Computed values

LDA on r2SCAN+rVV10 geometries run on anatase TiO2 (101) (bulk I41/amd, free-standing slab, 6 cation layers), 2×1 cell, bare, doped with 2 Lu for Ti and 1 O vacancy per 39 Å² cell, dopants in the middle layers (remark: not checked against measurements) finished: solution energy (taking up bixbyite Lu2O3 and giving off rutile TiO2) = 1.155 eV per Lu, vacuum-level step change abs(ΔE_vac(doped) − ΔE_vac(undoped)) = 0.45 eV
one-shot HSE06 on r2SCAN+rVV10 orbitals and geometries run on unsupported 6-cation-layer (100) slab cleaved from ferroelectric o-HfO2 (Pca21), polar axis c, 1×2 cell, bare, doped with 2 Lu for Hf and 1 O vacancy per 51 Å² cell, dopants in the outermost cation layer (remark: not checked against measurements; the doped film is only metastable) finished: Lu substitution energy, bixbyite-structure Lu2O3 consumed and monoclinic HfO2 produced = 0.229 eV per Lu
PBEsol on r2SCAN+rVV10 geometries run on unsupported (001) nanosheet comprising 6 cationic layers of m-ZrO2 (P21/c), 2×1 cell, bare, doped with 2 Lu for Zr and 1 O vacancy per 54 Å² cell, dopants in the middle layers (remark: not checked against measurements; the doped film is only metastable) finished: Lu substitution energy, bixbyite-structure Lu2O3 consumed and monoclinic ZrO2 produced = 0.475 eV per Lu, vacuum-level step change abs(ΔE_vac(doped) − ΔE_vac(undoped)) = 0.08 eV
PBEsol on r2SCAN+rVV10 geometries run on substrate-free film of 7 cation layers cut parallel to (0001) from a wurtzite-type AlN crystal (P63mc), 2×2 cell, with 3 × (OH⁻ added on the positive face and H⁺ added on the negative face), doped with 1 Lu for Al per 33 Å² cell, dopants in the outermost cation layer at the polarization's negative face (remark: not checked against measurements) finished: solution energy (taking up rock-salt LuN and giving off wurtzite AlN) = 2.105 eV per Lu
PBEsol on r2SCAN+rVV10 geometries run on a free-standing (-111) film of 6 cation layers cut from monoclinic (P21/c) Hf0.5Zr0.5O2, Hf and Zr in alternate planes, bare, doped with 2 Lu for Hf and 1 O vacancy per 44 Å² cell, dopants in the middle layers (remark: not checked against measurements) finished: Lu substitution energy, bixbyite-structure Lu2O3 consumed and monoclinic HfO2 produced = 0.664 eV per Lu, vacuum-level step change abs(ΔE_vac(doped) − ΔE_vac(undoped)) = 0.00 eV